Simulation summary

Within DD-RSH-CAM, N on Se's site in cristobalite-like GeSe2 [I-42d] is found to have a distance from the N atom to its nearest neighbour, Se (charge +2) of 1.80 Å, a displacement of the N atom from the lattice site (charge +2) of 1.05 Å, a distance from the N atom to its nearest neighbour, Ge (charge +1) of 1.86 Å, a displacement of the N atom from the lattice site (charge +1) of 1.02 Å, a distance from the N atom to its nearest neighbour, Ge (charge 0) of 1.85 Å and a displacement of the N atom from the lattice site (charge 0) of 0.70 Å.